Simulation summary

Compound  Space group  Theory  Remark  Energy of mixing from InSb and GaSb in the F-43m structure [meV/atom]
CuAu-ordered In0.5Ga0.5Sb  -  revPBE  doubtful: it includes the strain energy of another functional's geometry  15.46
In3GaSb4  P-43m  DFT-LDA  -  9.437
ordered In0.25Ga0.75Sb  #215  DFT (PBEsol)  doubtful: it includes the strain energy of another functional's geometry  12.76